Simulation summary

Mg2HfO4 (110) (#91) / r2SCAN+rVV10 / ionization energy: 5.96 eV
Pb7SnTe8 (#2), neutral V_Pb, Pb-rich conditions / r2SCAN+rVV10 / formation energy: 1.48 eV